Computed values

formula	case	functional	remark	isotropic part of the ⁷⁵As hyperfine interaction [MHz]	⁷⁵As anisotropic HFCC (A∥ − A<sub>iso</sub>)/2 [MHz]
cubic gallium(III) arsenide	V<sub>Ga</sub>–O<sub>As</sub> complex, charge 0, spin 1, about Cs symmetry, nucleus: As with 3 Ga at 2.44 to 2.47 Å, 3.61 Å from the atom with the most spin	r2SCAN on HSE06 geometries	the isotropic part lacks core polarization; in a test radical the isotropic part was over 25% off the all-electron value	236	52.5